According to PET-MAD-S 1.6 (machine-learned potential), rhombohedral InCdZn₂Ca₂Ba (space group #166) (superlattice period 2 + 2) has a volume per atom of 30.0 Å^3/atom.
According to r²SCAN, orthorhombic AlTiZrHfN (space group #51) (superlattice period 2 + 2) has a volume per atom of 16.0 Å^3/atom.